Computed values

Task: estimate the LDA result for trigonal TiPb<sub>2</sub>S<sub>3</sub>Se<sub>3</sub> (space group P3m1).
Answer: density of states within about 0.2 eV of the Fermi level 0.277 states/eV per atom

Task: estimate the PBEsol+D3 result for CuSiAsTe (space group R3m).
Answer: density of states within about 0.2 eV of the Fermi level 0.294 states/eV per atom and mean Fermi velocity 4.150 10⁵ m/s

Task: estimate the PET-OMat-S (machine-learned potential) result for monoclinic Ni<sub>5</sub>In (space group C2/m).
Answer: volume 12.2 Å³ per atom

Task: estimate the MACE-MPA-0 (machine-learned potential) result for K2CdSnO4 (space group I-4) (remark: doubtful: it relaxed to a cell whose proportions differ from the given one's by over 8%).
Answer: lowest optical phonon at the zone centre (negative if imaginary) 74.09 cm⁻¹

Q: What does r²SCAN give for monoclinic copper germanium sulfide (-0.75% biaxial strain in the (001) plane)?
A: The volume is 18.1 Å³ per atom.

Q: What does PET-MAD-S 1.6 (machine-learned potential) give for tetragonal RbIn<sub>2</sub>ClBr<sub>2</sub> (space group I4/mmm) (on the lattice of KIn2ClBr2) (remark: without LO-TO splitting)?
A: The top optical phonon is 129 cm⁻¹.

Task: estimate the evGW@r2SCAN result for orthorhombic Ga<sub>3</sub>AlNAs<sub>3</sub> (space group Pmm2) (on the lattice of Ga3AlNP3).
Answer: computed smallest direct gap 1.128 eV

Q: What does PBEsol give for ScYPt2 (space group P4/mmm)?
A: The volume is 18.9 Å³ per atom.

Q: What does HSE06 give for orthorhombic copper zinc silicon sulfide (at 10 GPa)?
A: The computed band gap is 3.08 eV.
Experimentally, Cu2ZnSiS4 (orthorhombic, wurtzite-derived, Pmn21) at ambient pressure has a band gap of 3.25 eV.

Task: estimate the DD-PBE0 result for trigonal zinc silicon nitride (ZnSiN<sub>2</sub>) (space group P3m1) (+0.75% uniaxial strain along [11-20]).
Answer: computed smallest direct gap 2.068 eV

Task: estimate the PBEsol result for monoclinic Y<sub>4</sub>Sc<sub>2</sub>C<sub>3</sub> (space group C2/m).
Answer: density of states within about 0.2 eV of the Fermi level 0.913 states/eV per atom, shear modulus (Hill average) 28.32 GPa, Young's modulus (Hill average) 74.24 GPa, Poisson's ratio (Hill average) 0.311, longitudinal speed of sound in a polycrystal 4.902 km/s and transverse speed of sound in a polycrystal 2.568 km/s

Q: What does PBEsol give for rhombohedral Pb<sub>3</sub>CdSe<sub>3</sub>Te (space group R3m)?
A: The elastic constant C13 is 43.65 GPa, the elastic constant C33 is 76.05 GPa, the elastic constant C44 is 30.49 GPa, the Poisson's ratio (Hill average) is 0.323, the longitudinal speed of sound in a polycrystal is 3.216 km/s and the transverse speed of sound in a polycrystal is 1.646 km/s.

Q: What does OFR2 give for tetragonal BaMgGa<sub>3</sub> (space group I-4m2)?
A: The volume is 22.9 Å³ per atom.

Q: What does HISS give for rhombohedral MgCd<sub>2</sub>Zn<sub>2</sub>O<sub>5</sub> (space group R3m)?
A: The lowest optical phonon at the zone centre (negative if imaginary) is 38.87 cm⁻¹.

Q: What does GW (G0W0 from r2SCAN) give for cubic HfAuIn (space group F-43m)?
A: The computed smallest direct gap is 1.296 eV.

Q: What does HSE03 give for Cu3PSe4 (space group P-43m)?
A: The bulk modulus is 64 GPa.

Q: What does PBEsol give for tetragonal TaNb<sub>5</sub>Co<sub>2</sub> (space group I4/mmm)?
A: The density of states within about 0.2 eV of the Fermi level is 1.111 states/eV per atom, the shear modulus (Hill average) is 44.98 GPa, the Young's modulus (Hill average) is 125.7 GPa, the elastic constant C11 is 278.7 GPa, the elastic constant C12 is 196.9 GPa and the elastic constant C13 is 148.1 GPa.

Task: estimate the PET-OMAD-S (machine-learned potential) result for monoclinic InGa<sub>2</sub>Al<sub>3</sub>As<sub>4</sub>Sb<sub>2</sub> (space group Cm) (-1.5% uniaxial strain along [100]).
Answer: volume 25.4 Å³ per atom

Task: estimate the LDA result for orthorhombic Al<sub>4</sub>AsSb<sub>3</sub> (space group Pmm2).
Answer: volume 26.8 Å³ per atom

Q: What does HSE06 give for tetragonal iron monophosphide (FeP) (space group I4<sub>1</sub>md) (remark: doubtful; without LO-TO splitting)?
A: The top optical phonon is 395 cm⁻¹.

Q: What does r²SCAN give for trigonal RuCo<sub>2</sub>Ag (space group P3m1) (at 6 GPa)?
A: The net moment is 0.84 μB per atom.

Q: What does MACE-MPA-0 (machine-learned potential) give for hexagonal HfPdNiAl (space group P6<sub>3</sub>mc)?
A: The shear modulus (Hill average) is 56.95 GPa, the Young's modulus (Hill average) is 152.2 GPa, the elastic constant C11 is 219.9 GPa, the elastic constant C12 is 112.8 GPa, the elastic constant C13 is 110.5 GPa and the elastic constant C33 is 297.2 GPa.

Task: estimate the HSE06 result for trigonal BaCaZn<sub>2</sub>Ag<sub>2</sub> (space group P-3m1).
Answer: volume 26.5 Å³ per atom

Task: estimate the r2SCAN+rVV10+SOC result for rhombohedral Na<sub>2</sub>YInI<sub>6</sub> (space group R3).
Answer: volume 39.9 Å³ per atom